Simulation summary

[rev-vdW-DF2] clean Cu(111) surface, band of the symmetric C-H stretch of CH3 bonded to C (one mode per cell) at the reacting site after the step EtSH → SEt* + H* (EtSH dissociates at a bond to H), lateral cell size 0.9 nm² (remark: not checked against measurements; the product may have lower forms): infrared intensity I_⊥ (per cell, field perpendicular to the surface plane) = 0.3 km/mol
[r2SCAN with half a core hole] In2O3 with an amorphous structure, O atom (neighbours In at 2.02 Å (which has 5 O), In at 2.15 Å (6 O), In at 2.17 Å (5 O)), undefected host, quenched structure no. 2, broadening width 1 eV, energies corrected to reproduce the experimental peak in ZnO (remark: such values missed their lab check; a learned potential made the glass): O K-edge onset energy (σ = 0.25 Mb) = 531.03 eV, centre of gravity of the oxygen K-edge X-ray absorption spectrum over 528–548 eV = 538.18 eV, photon energy of the 1st of 3 absorption maxima at the oxygen K edge = 533.7 eV, energy position of oxygen K-edge XANES peak 2 of 3 = 537.1 eV, O K-edge absorption peak energy (3rd of 3 peaks) = 539.7 eV
[HSE06 on r2SCAN geometries] amorphous InGaZnO4 (cooled at 270 K/ps), O atom (neighbours Ga at 1.89 Å (which has 4 O), Zn at 1.95 Å (3 O), Zn at 2.08 Å (4 O), In at 2.20 Å (6 O); 2.5 Å from the defect) at interstitial H (charge 0; as H on metal; nearest metals Zn at 1.7 Å, Zn at 1.9 Å, In at 2.7 Å, Ga at 2.9 Å and Ga at 3.1 Å) (remark: a learned potential made the glass; the structure isn't a minimum in HSE06; this form is never the stable one in HSE06): integrated s spin density within the atom's PAW sphere = 0.002 electrons, α minus β p-electron population in the atom's PAW sphere = 0.062 electrons
[RPBE ΔSCF on r2SCAN+rVV10 geometries] uncovered (111) face of CoSi2 with a terminal silicon–cobalt–silicon trilayer, surface Si atom (bonded to 3 Co and 3 Si, and to O of the adsorbate; level with the adsorbate-free surface's top heavy atom) beside reacted H2O2 (split into OH (on Si) and OH (on Co and Si)), areal coverage of 0.91 per square nanometer (remark: its lab check passed, but had no case like this; other products may be lower): BE(Si 2p3/2) relative to the Fermi edge with single-line experimental calibration = 99.65 eV, Si 2p3/2 chemical shift referenced to the substrate's own Si 2p3/2 line = 0.16 eV
[HSE06 + Boltzmann transport with a constant mean free path] cubic LiPtIn2 in #225, r2SCAN-relaxed structure (remark: the same calculation in r2SCAN missed its lab check): 1/(e·abs(mean R_H)) at 295 K = 2.52 ×10²² cm⁻³, μ_H/λ at 295 K (mean free path λ in nm) = 2.07 cm²/(V s)
[DFT-r2SCAN] diamond (carbon), substitutional Au atom, net charge: -1, number of unpaired electrons: 2 (remark: rough, as its spin state depends on the k-points): minimum gold–carbon separation r_min = 1.89 angstrom, bond-stretching force constant k between Au and its nearest C neighbor = 26.8 eV/Å², 2nd to 4th shortest Au–C interatomic distance = 1.91 angstrom, Au–C stretching force constant for the 2nd to 4th nearest C atoms = 23.5 eV/Å²
[optB88-vdW//r2SCAN+rVV10] clean W(110) surface, tetrakis(dimethylamido)hafnium adsorbed on a full inhibitor layer of N,N-dimethylaniline (bound by PhNMe2 → C8H10N* + ½ H2; 2.0 per nm²), less one molecule per cell,, lateral cell area: 1.48 nm² (remark: not checked against measurements): E_ads of the molecule (negative = bound) = -0.92 eV
[RPBE//rev-vdW-DF2] NO on Si-terminated t-WSi2(112), simulation cell of 1.24 nm² in the surface plane (remark: not checked against measurements): integral adsorption energy per adsorbate at 0.8 nm⁻² (negative if bound) = -1.87 eV
[r2SCAN + a Boltzmann size-effect model] fcc Ir in Fm-3m, (111) top surface, current along [10-1], single crystal with fully diffuse surfaces: ρ_film (5 nm, 295 K) = 7.08 μΩ-cm, ρ_film (10 nm, 295 K) = 5.97 μΩ-cm, ρ_film (20 nm, 295 K) = 5.32 μΩ-cm
[a collision-limit estimate on r2SCAN-D4//PBE0-D3(BJ)] gas-phase reaction Te(iPr)Cl → TeCl + iPr (remark: not checked against measurements; spin-orbit coupling is treated only roughly): log10 of an upper bound on the high-pressure rate constant in s⁻¹ at 200 °C = -1.7, log10 of an upper bound on the high-pressure rate constant in s⁻¹ at 300 °C = 1.8, log10 of an upper bound on the high-pressure rate constant in s⁻¹ at 400 °C = 4.3
[r2SCAN+rVV10] monoclinic (P21/c) ZrO2 with Ca on 6.25% of the cation sites and compensating vacancies on 3.12% of the O sites, stress-free, one quasi-random Zr30Ca2O62 cell: angle between the a and c axes of the monoclinic cell (β) = 98.7 deg, cell volume divided by the number of cation sites = 35.42 Å^3
[r2SCAN with HSE06 band edges] α-silicon nitride in #159, H substituting for N, substitutional site 2a, coordination number 3 with Si ligands, mean bond length at the site 1.73 Å (remark: a charge may not be stable; a further charge may be stable; the carriers may be the host's own): lowest stable net charge = -4 e
[DFT-r2SCAN] polar orthorhombic (Pca21) Hf0.5Zr0.5O2 with W on 12.5% of the cation sites and compensating vacancies on 6.25% of the cation sites, stress-free, one quasi-random Zr14Hf12W4O64 cell, uniform polarization reversal through the tetragonal structure (remark: not checked against measurements; the polar phase is strongly distorted; the tetragonal structure is distorted): energy barrier for polarization reversal = 92.6 meV per formula unit, energy of the switched state referenced to the as-built state, dopants staying on the same sites = 33.3 meV per formula unit, switched charge density along c divided by two (P_s) = 33.9 μC/cm²
[DFT-r2SCAN] an O vacancy with added N near the interface of amorphous Al2O3 on amorphous InGaZn4O7, 1.9 Å into the amorphous Al2O3 from interface 1 (remark: one site in one model; the same calculation in HSE06 missed its lab check): thermodynamic transition level ε(0/-1) relative to the valence band maximum of amorphous InGaZn4O7 = 1.25 eV
[HSE06-D3(BJ) on r2SCAN+rVV10 geometries] a parallel bilayer of MoSe2 in AbA BcB stacking, at -2% biaxial strain, sites lettered from the bottom, anions in capitals (remark: not checked against measurements): potential step (top vacuum minus bottom vacuum) = -39.0 mV
[r2SCAN with HSE06 band edges] monoclinic ScAl7N8 in #8, Cl in an interstitial position, chemically ordered alloy (remark: a lower state may be missing; not converged with the cell's size; a charge may not be stable; the host's gap may be too narrow): trap level E_t − E_v (1+/0) = 2.27 eV, donor ionization energy (1+/0) = 3.08 eV
[r2SCAN+rVV10] amorphous TiO2 with 4.1 OH per nm², carrying the product of O-H* + Ru(PhEt)(Et-chd) → O-Ru(PhEt)(Et-chd·H)*, reaction Ru(PhEt)(Et-chd·H)* + H2 → RuH(PhEt)(Et-chd·H)* + H* (with that H on an atom that held the fragment), 1.46 nm² cell (remark: one patch of a glass that a learned potential made; the precursor's own reaction is doubtful): Bader atomic charge of the O atom taking part in the reaction, at the transition state = -1.00 e, Bader atomic charge of the Ru atom taking part in the reaction, at the transition state = 0.86 e
[binary-encounter-Bethe (BEB) theory on Hartree-Fock orbitals with an ωB97M-V threshold] gaseous ReOF5, name: pentafluorooxorhenium (remark: not checked against measurements; Hartree-Fock's electronic state may differ from DFT's): total electron impact ionisation cross-section at 200 eV = 8.46 Å², total electron impact ionisation cross-section at 500 eV = 5.76 Å², total electron impact ionisation cross-section at 1000 eV = 3.72 Å²
[ωB97M-V//ωB97X-D3(BJ)] homogeneous gas-phase protolytic reaction between TaCl5 and CH3OH producing Ta(CH3O)Cl4 and HCl: Eckart transmission coefficient for the highest-energy transition state at 100 °C = 1, Eckart transmission coefficient for the highest-energy transition state at 200 °C = 1, Eckart transmission coefficient for the highest-energy transition state at 300 °C = 1, Eckart transmission coefficient for the highest-energy transition state at 400 °C = 1
[ωB97M-V//ωB97X-D3(BJ)] electron-induced loss of a singly charged hydrogen cation from gas-phase CHClBr leaving neutral CClBr and 2 free electrons (remark: not checked against measurements): 0 K thermochemical threshold energy = 17.13 eV
[r2SCAN+rVV10//rev-vdW-DF2] splitting of chemisorbed AlH3Br into adsorbed AlH3 and a bromine adatom on Al-terminated Al3Ta(110) (remark: the same calculation in rev-vdW-DF2 missed its lab check): forward barrier E_a,fwd, referenced to the adsorbed reactant = 0.16 eV
[ωB97M-V//ωB97X-D3(BJ)] gaseous SnF2Cl⁺, cation of: chlorodifluorotin: ground state multiplicity M = 1
[LAK on r2SCAN geometries] amorphous gallium zinc oxide with an atomic Ga:Zn ratio of 5:1, Zn atom (neighbours O at 1.86, 1.98, 2.03 and 2.08 Å; nearest metal Ga at 2.67 Å; 4.87 Å from the defect) at an O vacancy holding one H (charge 0; as H on metal; the missing O was bonded to 3 Ga; nearest metals Ga at 1.6 Å, Ga at 1.8 Å, Ga at 2.0 Å, Ga at 3.5 Å and Ga at 3.5 Å) (remark: a learned potential made the glass; the structure isn't a minimum in HSE06; this form is never the stable one in HSE06): integrated s spin density within the atom's PAW sphere = 0.003 electrons, α minus β p-electron population in the atom's PAW sphere = 0.003 electrons, spin-up minus spin-down d occupation in the atom's PAW sphere = 0.002 electrons
[DD-r2SCAN] hexagonal lanthana in #164, Al substituting for La, N↑ − N↓ equivalent to 0 μB at q = 0 and 1 μB at q = -1 (remark: depends on the cell's size): acceptor ionization energy (0/1-) = 5.32 eV, trap depth E_c − E_t (0/1-) = 0.72 eV
[DFT-r2SCAN] beta-gallium(III) oxide in #12, Al substituting for Ga next to F substituting for O, defect charge +1, 6-fold Ga site (Ga–O 1.94–2.07 Å) and 3-fold O site (O–Ga 1.84–1.94 Å): QTAIM charge of a single O atom 3.1 Å away from the defect centre = -1.29 e, average Bader charge of 2 O atoms 3.2 Å from the defect center = -1.30 e, QTAIM charge of a single Ga atom 3.7 Å away from the defect centre = 2.00 e, QTAIM charge of a single O atom 3.8 Å away from the defect centre = -1.28 e, QTAIM charge of a single Ga atom 3.8 Å away from the defect centre = 2.00 e, QTAIM charge of a single O atom 4.0 Å away from the defect centre = -1.30 e
[r2SCAN on r2SCAN+rVV10 geometries] surface-hydroxylated m-HfO2(-111) (2.3 OH_t and 2.3 OH_br per nm²), surface Hf atom (bonded to 6 O, and to C of the adsorbate; 1.6 Å below the adsorbate-free surface's top heavy atom) beside intact adsorbed hexafluorobutadiene, areal coverage of 0.76 per square nanometer (remark: a bond of the surface opens): Hf Bader charge (ground state) = 2.59 e, net Bader charge of the core-ionized hafnium atom, core-hole charge included = 2.68 e
[DD-RSH-CAM] orthorhombic zirconium dioxide in #29, W substituting for Zr: d_min(W–O), q = -1 = 2.08 angstrom, W off-site displacement, q = -1 = 0.30 angstrom, d_min(W–O), q = -3 = 2.03 angstrom, W off-site displacement, q = -3 = 0.71 angstrom, d_min(W–O), q = -4 = 2.01 angstrom, W off-site displacement, q = -4 = 0.88 angstrom
[scalar-relativistic ωB97M-V] an isolated pair of neutral Na and As atoms, lowest electronic state found, relative to the separate atoms (remark: not checked against measurements): interaction energy ΔE_int at 0.5 Å = 734.6 eV, interaction energy ΔE_int at 0.6 Å = 433.3 eV, interaction energy ΔE_int at 0.7 Å = 258.9 eV, interaction energy ΔE_int at 0.8 Å = 153.8 eV, interaction energy ΔE_int at 0.9 Å = 93.24 eV, interaction energy ΔE_int at 1 Å = 58.50 eV
[r2SCAN+rVV10//rev-vdW-DF2] elementary step Nb(CH3O)* → Nb* + CH3O* on the Si-terminated NbSi2(10-12) slab (remark: this method puts whole depositions too far uphill; the surface itself rearranges): reaction energy with each species adsorbed separately = 0.28 eV
[HSE06 (partly with r2SCAN force constants) + T-matrix and Boltzmann transport] wurtzite indium(III) nitride in #186, V_N, defects of charge +3 at 1×10²⁰ cm⁻³, no scattering by free electrons or holes, mean over crystal directions (remark: the same calculation in r2SCAN missed its lab check on dopants that give free carriers; the defect's scattering is probably a little low; a lower structure may have been missed; this charge state may not be the stable one): relative lowering of the 300 K lattice thermal conductivity = 67 %, increase in thermal resistivity at 300 K = 15 m K/kW
[DFT-r2SCAN] Si3N4/Si(111) heterostructure, interface number 1 (remark: one small model of the interface; the same calculation in HSE06 missed its lab check): valence band offset, E_VBM(Si) − E_VBM(a-Si3N4) = 1.16 eV, conduction band minimum of amorphous Si3N4 relative to the Si conduction band minimum = 1.63 eV
[a collision-limit estimate on ωB97M-V//PBE0-D3(BJ) with Lindemann falloff] gas-phase reaction Ni(EtCp)2 → Ni(cyclo[C(CH2)CHCHCHCH])(EtCp) + CH3 (remark: not checked against measurements): upper bound on the rate constant as log10(k/s⁻¹), 300 °C, 100 Pa N2 = -9.3